crystal	symmetry	functional	result
CrFe14Zn	Cmmm	r2SCAN with spin–orbit coupling	magnetic anisotropy constant K 0.50 MJ/m³; E_MAE 0.039 meV per magnetic atom; magnetocrystalline anisotropy field μ₀H_A 0.61 T; magnetic hardness parameter κ 0.39; theoretical maximum energy product 698 kJ/m³
Ir2 Ni1 Pt1	P4mm, no. 99	r2SCAN with spin–orbit coupling	magnetic anisotropy constant K -4.38 MJ/m³; E_MAE -1.5 meV per magnetic atom
Fe2 Rh5 V1	Pbam, no. 55	r2SCAN with spin–orbit coupling	magnetic anisotropy constant K 0.54 MJ/m³; E_MAE 0.12 meV per magnetic atom; magnetocrystalline anisotropy field μ₀H_A 1.4 T; magnetic hardness parameter κ 0.85; theoretical maximum energy product 185 kJ/m³
CoNi3Pt	P21/m	r2SCAN with spin–orbit coupling	magnetic anisotropy constant K 0.65 MJ/m³; E_MAE 0.059 meV per magnetic atom; magnetocrystalline anisotropy field μ₀H_A 1.8 T; magnetic hardness parameter κ 0.98; theoretical maximum energy product 169 kJ/m³
Fe1 Ga2 Rh1	P4/mmm, no. 123	r2SCAN with spin–orbit coupling	magnetic anisotropy constant K 0.34 MJ/m³; E_MAE 0.11 meV per magnetic atom
Co8 Sc3 Zr1	R3m, no. 160	r2SCAN with spin–orbit coupling	magnetic anisotropy constant K -0.0093 MJ/m³; E_MAE -0.0012 meV per magnetic atom
Co4GaAl3	Pmmm	r2SCAN with spin–orbit coupling	magnetic anisotropy constant K 0.13 MJ/m³; E_MAE 0.018 meV per magnetic atom
Pd9 Rh1 Ti2	P4/mmm, no. 123	r2SCAN with spin–orbit coupling	magnetic anisotropy constant K 2.00 MJ/m³; E_MAE 2.2 meV per magnetic atom